At the PBEsol level, diffusion of the interstitial C along the coincidence interface of tetragonal WSi2(110) with Si-terminated 3C-SiC(111) (coincidence-site match of 4:9 surface cells, θ = 0.2°, SiC strain -1.7%, -2.5%) (remark: the same calculation in r2SCAN missed its lab check; an idealized interface) shows an energy of the defect at the boundary minus that of the same defect in bulk WSi2 of -3.92 eV.